Simulation summary

DFT (r2SCAN) predicts that Mn$_{2}$In$_{2}$Ge (space group P$\bar{3}$m1) has a net moment of 0.00 μB per atom.